Simulation summary

1. CoNi2Si3P6 [C2]: PBEsol formation energy -0.3 eV per atom